Simulation summary

[MACE-MPA-0+D3(BJ) (machine-learned potential)] rhombohedral TaLaBa₂S₆ (No. 148): softest optical mode frequency at q = 0 (negative if unstable) = 36.75 cm^-1